Simulation summary

DFT (r2SCAN) predicts that Cl replacing Te in ZnTe (trigonal C_3v center, charge q = +1) has a mean bond length d_Cl–Zn from the defect Cl to its 3 nearest Zn atoms (64-atom host supercell, 1×1×1 k-mesh) of 2.601 Å and a net integrated spin magnetization of 0 μB.